Computed values

r2SCAN+rVV10 predicts that a Cl atom (bonded to 3 Co of the surface) of the adsorbed product of the step SiCl4 → SiCl3* + Cl* on clean Co(0001) (adsorbed at an areal density of 1.19/nm²) (remark: the product may have lower forms) has a d_min(Cl_ads–Co_surf) of 2.33 angstrom, a longest Cl–Co(surf) bond length of 2.35 angstrom and a height above the topmost non-hydrogen atom of the adsorbate-free surface of 1.9 angstrom.